Calculated properties

A (110)-oriented surface of rutile tungsten(IV) oxide (14.0 Å thick layer) was studied in r²SCAN, where its theoretical E$_g$ equals 0.00 eV.
Within DFT-LDA, a (001)-oriented surface of CrB-type calcium monosilicide (3.9 Å thick layer) is found to have a theoretical E$_g$ of 0.00 eV.
The Hf$_\text{Sc}$ defect in B$_4$ScTa in Pmmm (sublattice concentration 1/4) was studied in GGA-PBE, where its mean density of states in a window of roughly ±0.4 eV centred on E$_F$ equals 0.145 states/eV per atom.
Within GGA-PBE, In2SiGeO7 in Cm is found to have a volume of 13.0 Å³ per atom.